monoclinic Ca4 La3 Y1 Zn4 (Cm)
functional: LDA
remark: doubtful: it includes the strain energy of another functional's geometry
CaLaZn–CaYZn mixing energy (I4mm endmembers as reference): 5.609 meV atom⁻¹